Formula & Symmetry & Method & Mean vibrational wavenumber of the Y sublattice [1/cm] & Mean vibrational wavenumber of the As sublattice [1/cm] & Mean vibrational wavenumber of the S sublattice [1/cm] \\
\hline
AsS4Y & P-1, #2 & r²SCAN+rVV10 & 139 & 224 & 239 \\